According to r²SCAN+D3(BJ), triclinic C6H10INO2 [P-1, no. 2] (at 2 gigapascals) has a longest distance from N to its first shell of neighbours of 1.022 Å and a change in volume of -11.34 %.

At the r²SCAN+rVV10 level, InB3N2P2 [Pmm2] (-1.5% biaxial strain in the (010) plane) shows a longest distance from N to its first shell of neighbours of 1.650 Å and a strain normal to the (010) plane of 0.236 %.

At the r²SCAN level, orthorhombic AlZr3N [Cmcm, no. 63] shows a longest distance from N to its first shell of neighbours of 2.307 Å.

At the HSE06+D3 level, triclinic C14H14N4O6 [P-1, no. 2] shows a longest distance from N to its first shell of neighbours of 1.116 Å.